Calculated properties

monoclinic HfO2 [P21/c], C on O's site next to Ti on Hf's site, charge +1, spin 1/2, on the O site with 3 Hf at a mean 2.08 Å, about C1 symmetry, nucleus: Ti with 1 C at 1.96 Å and 6 O at 1.99 to 2.23 Å, part of the defect, 1.96 Å from the atom with the most spin / DFT-HSE06 (remark: transition-metal guests' couplings missed their lab check; this charge is never the stable one; the orbital term is left out, and may be large) / dipolar hyperfine constant T for ⁴⁷Ti (A∥ = a_iso + 2T): 2.55 MHz
periclase (MgO), complex formed by a Sc-for-Mg substitution and a Ti-for-Mg substitution (Sc_Mg–Ti_Mg), charge +1, spin 1, about C2v symmetry, nucleus: Ti with 6 O at 2.13 to 2.16 Å, part of the defect and with the most spin / DD-PBE0 on HSE06 geometries (remark: transition-metal guests' couplings missed their lab check; the orbital term is left out, and may be large) / dipolar hyperfine constant T for ⁴⁷Ti (A∥ = a_iso + 2T): -5.95 MHz